DFT results

## MgO [Fm-3m], B on Mg's site next to Li on Mg's site, charge 0, atom: Li with 6 O at 2.00 to 2.24 Å and 1 B at 2.43 Å, part of the defect
r²SCAN results
net Bader charge on Li in the ground state: 0.86 e